first intermediate in the aqueous cleavage of the Si-N bond of SiF3-N(SiH3)2 (a cluster model of silicon nitride) by NH2OH (by its O), 3 further explicit waters, etchant at 1 mol/L, associative path; at this point: adduct / B3LYP-D4/C-PCM / length of the Si–N bond to the leaving group 1.742 Å / new Si–O bond length 1.690 Å / bond angle between the newly attached and departing groups 122 degrees
third intermediate in the aqueous cleavage of the Si-N bond of Si(OH)3-N(SiH3)2 (a cluster model of silicon nitride) by two HF, 3 further explicit waters, etchant at 1 mol/L, its parts already together, associative path; at this point: adduct / B3LYP-D4/C-PCM / length of the Si–N bond to the leaving group 1.992 Å / new Si–F bond length 1.632 Å / bond angle between the newly attached and departing groups 88 degrees
fourth transition state in the aqueous cleavage of the Si-N bond of Si(NHSiH3)3-NH2 (a cluster model of silicon nitride) by HF with H3PO4, 3 further explicit waters, etchant at 1 mol/L, its parts already together, associative path; at this point: Si-O breaks / B3LYP-D4/C-PCM / length of the Si–N bond to the leaving group 1.938 Å / imaginary-mode frequency ν_i (magnitude) 48 cm^-1
second transition state in the aqueous cleavage of the Si-N bond of SiF3-NHSiH3 (a cluster model of silicon nitride) by F⁻, 3 further explicit waters, etchant at 1 mol/L, associative path; at this point: Si-O forms / B3LYP-D4/C-PCM / length of the Si–N bond to the leaving group 1.748 Å / imaginary-mode frequency ν_i (magnitude) 94 cm^-1 / bond-forming Si–O distance 2.518 Å / entering group–reaction centre–leaving group angle 82 degrees
the fourth transition state in the aqueous cleavage of the Si-N bond of Si(NH2)2F-NHSiH3 (a cluster model of silicon nitride) by HF2⁻, 3 further explicit waters, etchant at 1 mol/L, associative path; at this point: H transfer / B3LYP-D4/C-PCM / length of the Si–N bond to the leaving group 2.028 Å / imaginary-mode frequency ν_i (magnitude) 986 cm^-1
third intermediate in the aqueous cleavage of the Si-N bond of Si(NH2)2-NH in the ring Si(NH2)2NH(SiH2NH)2 (a cluster model of silicon nitride) by HF2⁻, 3 further explicit waters, etchant at 1 mol/L, associative path; at this point: adduct / B3LYP-D4/C-PCM / length of the Si–N bond to the leaving group 2.056 Å / new Si–F bond length 1.726 Å / bond angle between the newly attached and departing groups 176 degrees
the third transition state in the aqueous cleavage of the Si-N bond of Si(NHSiH3)(OSiH3)(OH)-NHSiH3 (a cluster model of silicon oxynitride) by OH⁻, 3 further explicit waters, etchant at 1 mol/L, associative path; at this point: Si-N breaks / B3LYP-D4/C-PCM / length of the Si–N bond to the leaving group 2.433 Å / imaginary-mode frequency ν_i (magnitude) 113 cm^-1
TS3 for Si–N cleavage in Si(NH₂)₂(OH)-NHSiH₃ (Si3N4 cluster model) by NH₃ in water, 3 further explicit waters, etchant at 1 mol/L, associative path; at this point: H transfer / B3LYP-D4/C-PCM / length of the Si–N bond to the leaving group 2.029 Å / imaginary-mode frequency ν_i (magnitude) 809 cm^-1
the transition state of the gas-phase reaction HN(CH3)2 + SiH(OSiH3)3 → H2 + Si(OSiH3)3(N(CH3)2), singlet path; second reactant: a molecular model of a hydride; surface modeled: silica / ωB97X-D3(BJ) / r(Si–N) for the bond being formed 1.83 Å / Mayer bond order of the forming Si-N bond 0.80
first transition state in the aqueous cleavage of the Si-N bond of Si(OSiH3)2(NH2)-NHSiH3 (a cluster model of silicon oxynitride) by acid hydrolysis with H3O⁺, 3 further explicit waters, etchant at 1 mol/L, associative path; at this point: Si-O forms / B3LYP-D4/C-PCM / length of the Si–N bond to the leaving group 1.712 Å / imaginary-mode frequency ν_i (magnitude) 101 cm^-1 / bond-forming Si–O distance 2.296 Å / entering group–reaction centre–leaving group angle 84 degrees
fifth transition state in the aqueous cleavage of the Si-N bond of Si(NH2)3-NHSi(OH)3 (a cluster model of silicon nitride) by water (helped by H3PO4), 3 further explicit waters, etchant at 1 mol/L, associative path; at this point: 2 H transfers / B3LYP-D4/C-PCM / length of the Si–N bond to the leaving group 1.787 Å / imaginary-mode frequency ν_i (magnitude) 663 cm^-1
TS2 for cleavage of the Si–N bond of SiF₃–NHSiH₃ (silicon nitride cluster model) by aqueous NH₃, 3 further explicit waters, etchant at 1 mol/L, associative path; at this point: H transfer / B3LYP-D4/C-PCM / length of the Si–N bond to the leaving group 1.804 Å / imaginary-mode frequency ν_i (magnitude) 778 cm^-1
first intermediate species in the mechanism by which HF₂⁻ splits the Si–N linkage of Si(NH₂)₃–N(CH₃)SiH₃ (a molecular cluster model of SiCN) in water, 3 further explicit waters, etchant at 1 mol/L, associative path; at this point: adduct / B3LYP-D4/C-PCM / length of the Si–N bond to the leaving group 1.753 Å / new Si–F bond length 1.740 Å / bond angle between the newly attached and departing groups 90 degrees
sixth transition state in the aqueous cleavage of the Si-N bond of Si(NH2)2F-N(SiH3)2 (a cluster model of silicon nitride) by water, 3 further explicit waters, in pure water, associative path; at this point: H transfer / B3LYP-D4/C-PCM / length of the Si–N bond to the leaving group 2.032 Å / imaginary-mode frequency ν_i (magnitude) 1008 cm^-1
third intermediate in the aqueous cleavage of the Si-N bond of Si(OSiH3)2(NH2)-NHSiH3 (a cluster model of silicon oxynitride) by acid hydrolysis with H3O⁺, 3 further explicit waters, etchant at 1 mol/L, associative path; at this point: adduct / B3LYP-D4/C-PCM / length of the Si–N bond to the leaving group 1.966 Å
second transition state in the aqueous cleavage of the Si-N bond of Si(OH)2-NH in the ring Si(OH)2NH(SiH2NH)3 (a cluster model of silicon nitride) by HF, 3 further explicit waters, etchant at 1 mol/L, associative path; at this point: Si-N breaks / B3LYP-D4/C-PCM / length of the Si–N bond to the leaving group 2.412 Å / imaginary-mode frequency ν_i (magnitude) 180 cm^-1
third transition state in the aqueous cleavage of the Si-N bond of Si(OSiH3)(NH2)2-NHSiH3 (a cluster model of silicon oxynitride) by OH⁻, 3 further explicit waters, etchant at 1 mol/L, associative path; at this point: Si-N breaks / B3LYP-D4/C-PCM / length of the Si–N bond to the leaving group 2.444 Å / imaginary-mode frequency ν_i (magnitude) 130 cm^-1
first intermediate in the aqueous cleavage of the Si-N bond of SiH2(NH2)-NHSiH3 (a cluster model of hydrogen-rich nitride or polysilazane) by F⁻, 3 further explicit waters, etchant at 1 mol/L, associative path; at this point: adduct / B3LYP-D4/C-PCM / length of the Si–N bond to the leaving group 1.774 Å / new Si–F bond length 1.816 Å / bond angle between the newly attached and departing groups 88 degrees
gaseous Si(NMe2)3 / PBE0-D3(BJ) / d(Si-N), centre to ligand 1.728 Å / intrinsic atomic orbital charge on the central Si 1.02 e / central-atom Si charge from Bader charge analysis 2.32 e
second intermediate in the aqueous cleavage of the Si-N bond of Si(NH2)(OH)2-NHSiH3 (a cluster model of silicon nitride) by water, 3 further explicit waters, in pure water, associative path; at this point: adduct / B3LYP-D4/C-PCM / length of the Si–N bond to the leaving group 1.964 Å
intermediate that forms as H₃PO₄ cleaves the Si–N bond of an aqueous Si(OH)₃-NHSi(CH₃)₃ cluster representing SiCN, 3 further explicit waters, etchant at 1 mol/L, associative path; at this point: adduct / B3LYP-D4/C-PCM / length of the Si–N bond to the leaving group 1.947 Å
second intermediate in the aqueous cleavage of the Si-N bond of Si(NH2)2F-NHSiH3 (a cluster model of silicon nitride) by water, 6 further explicit waters, in pure water, associative path; at this point: adduct / B3LYP-D4/C-PCM / length of the Si–N bond to the leaving group 1.721 Å / new Si–O bond length 1.886 Å / bond angle between the newly attached and departing groups 90 degrees
the transition state of the gas-phase reaction Si(CH3)2(N(CH3)2)2 + Si(OH)(OSiH3)3 → Si(CH3)2(N(CH3)2)(OSi(OSiH3)3) + HN(CH3)2, singlet path; second reactant: a molecular model of a lone silanol; surface modeled: silica / ωB97X-D3(BJ) / breaking Si–N bond length 1.92 Å / Mayer bond order for the Si-N bond being cleaved 0.72 / breaking H–O bond length 1.75 Å / Mayer bond order for the H-O bond being cleaved 0.09 / r(Si–O) for the bond being formed 2.32 Å / Mayer bond order of the forming Si-O bond 0.28
TS2 for cleavage of the Si–N bond of Si(NH₂)F₂–NH₂ (silicon nitride cluster model) by aqueous HF, 3 further explicit waters, etchant at 1 mol/L, associative path; at this point: 2 H transfers / B3LYP-D4/C-PCM / length of the Si–N bond to the leaving group 1.702 Å / imaginary-mode frequency ν_i (magnitude) 476 cm^-1